Within r2SCAN, In5Co2Zr4 (space group P2/m) is found to have a B0 of 100 GPa. Within r²SCAN+rVV10, Sc2AsI2 (space group P-3m1) is found to have a ΔEf of -1.53 eV per atom. Ag3Ba (space group Pmmn) was studied in r2SCAN, where its ε″ (interband, 3 eV) equals 3.9 and its ε″ (interband, 5 eV) equals 4.1. Within r²SCAN+rVV10, BiLa4PSe2 (space group P2/m) is found to have a N(EF) including spin-orbit coupling of 0.43 per eV per atom.